{"compound": "Ba3SrGe2", "space_group": "Ibam", "method": "r²SCAN", "second-order elastic constant C11 [GPa]": 25.6, "second-order elastic constant C12 [GPa]": 16.4, "second-order elastic constant C13 [GPa]": 6.3, "second-order elastic constant C22 [GPa]": 49.6, "second-order elastic constant C23 [GPa]": 17.6, "second-order elastic constant C33 [GPa]": 36.2}
{"compound": "SrAuSi2", "space_group": "P2_1/m", "method": "r²SCAN", "average Bader volume of Sr [Å3]": 18.1, "average Bader volume of Au [Å3]": 25.2, "average Bader volume of Si [Å3]": 20.4}